Calculated properties

## rhombohedral BiFeO3
r²SCAN+U results
F_vib including zero-point energy at 50 K: 55 meV atom⁻¹
F_vib including zero-point energy at 100 K: 52 meV atom⁻¹
F_vib including zero-point energy at 200 K: 40 meV atom⁻¹
F_vib including zero-point energy at 298 K: 20 meV atom⁻¹
F_vib including zero-point energy at 600 K: -81 meV atom⁻¹
F_vib including zero-point energy at 1000 K: -271 meV atom⁻¹

## CaCu3Ga2Ta2O12 (space group Pn-3)
r²SCAN results
F_vib including zero-point energy at 50 K: 66 meV atom⁻¹
F_vib including zero-point energy at 100 K: 65 meV atom⁻¹
F_vib including zero-point energy at 200 K: 56 meV atom⁻¹
F_vib including zero-point energy at 298 K: 40 meV atom⁻¹
F_vib including zero-point energy at 600 K: -44 meV atom⁻¹
F_vib including zero-point energy at 1000 K: -212 meV atom⁻¹